crystal & system & method & remark & electronic energy of the S = 3/2 state relative to the S = 1/2 state [eV] \\
\hline
gaseous Fe(CO)3(PF3)⁺ & doublet, cation of: tricarbonyl(trifluorophosphine)iron & PBE0-D3(BJ)//ωB97X-D3(BJ) & a ground state's spin is unsure & 0.12 \\
gaseous Ni(OH)(dmap)⁺ & doublet, cation of: (1-dimethylamino-2-propoxo)(hydroxo)nickel & PBE0-D3(BJ)//ωB97X-D3(BJ) & - & 0.32 \\